| compound | space group | theory | ΔEf [eV/atom] |
|---|---|---|---|
| holmium nickel boride HoNi2B | Pnma, orthorhombic | r²SCAN+rVV10 | -0.4 |